Computed values

r2SCAN+rVV10 run on WSe₂ (2H polytype, P63/mmc) containing 3.2×10²⁰ O atoms per cm³ on 1% of its Se lattice sites, bulk van der Waals crystal, ordered neutral dopants, lattice fixed at undoped-host r2SCAN+rVV10 values, 3m site (remark: not checked against measurements) finished: interatomic distance from O averaged over its first nearest neighbors (1NN) = 2.077 Å, O displacement from the substitutional site = 0.68 Å, mean undoped-host bond length at the substitution site = 2.533 Å